r2SCAN meta-GGA gives Sn on Si's site at the Si core of the Lomer edge dislocation in SiC (F-43m) (Burgers vector 1/2⟨110⟩, line along ⟨110⟩, glide plane (001), core structure: 5/7 ring, one defect per 12.3 Å of line) (remark: the crystal between the cell's cores is strongly sheared) a distance from Sn to its nearest atom (in the bulk, charge 0) of 2.09 Å, a Löwdin charge of Sn (in the bulk, charge 0) of 1.09 e and a relaxation volume (in the bulk, charge 0) of 9.6 Å³.